Simulation summary

When AgCuBa (No. 38) is calculated with DFT-r2SCAN, the volume is 27.3 Å³/atom. We ran DFT-r2SCAN on RuCu2 (Immm) and found that its volume is 12.3 Å³/atom. When Al2InPAs2 (No. 156) (+2% uniaxial strain along [0001]) is calculated with DFT-PBEsol, the volume is 24.0 Å³/atom. When ZnSrBa2S4 (No. 65) is calculated with PET-OMat-S (machine-learned potential), the volume is 29.6 Å³/atom.